We ran r²SCAN+rVV10 on a free-standing (112) slab of tetragonal (P42/nmc) Hf0.5Zr0.5O2 with 8 cation layers (indexed with a = 3.6 Å, b = 3.6 Å, c = 5.2 Å, Hf and Zr on alternating planes, each surface with 3 NH in place of O per 37 Å²) (remark: not checked against measurements) and found that its magnitude of the in-plane relative cation–anion displacement in the middle of the slab is 0.066 Å and its out-of-plane polar displacement of cations relative to anions at the film centre (magnitude) is 0.000 Å.

We ran r²SCAN+rVV10 on a free-standing (110) slab of tetragonal (P42/nmc) ZrO2 with 6 cation layers (hkl for a 3.6 × 3.6 × 5.2 Å cell, surface substitution of 1 × (2 N for 3 O) per 26 Å² cell per side) (remark: not checked against measurements; it may have no barrier to the lower form; only metastable) and found that its magnitude of the in-plane relative cation–anion displacement in the middle of the slab is 0.014 Å and its out-of-plane polar displacement of cations relative to anions at the film centre (magnitude) is 0.017 Å.